Computed values

Task: estimate the transition-state theory on optB88-vdW//r2SCAN+rVV10 result for the reaction O-H* + Hf(MeCp)2Me2 → O-Hf(MeCp)2Me* + CH4 (Hf(MeCp)2Me2 = dimethylbis(methylcyclopentadienyl)hafnium) at a full inhibitor layer of acetylacetone (enol) (bound by Hacac + OH* → C5H7O2* + H2O; 3.3 per nm²) on a-HfO<sub>2</sub> with a surface OH coverage of 6.7 per nm² (1.19 nm² cell, gas at 10 Pa) (remark: not checked against measurements; from a constrained structure, not a true saddle; one patch of a glass that a learned potential made; the final products' energy is unknown; with estimated vibrations).
Answer: log10(net TOF / s⁻¹) at 150 °C, without competing reactions -35.9, log10(net TOF / s⁻¹) at 250 °C, without competing reactions -29.7 and log10(net TOF / s⁻¹) at 350 °C, without competing reactions -25.4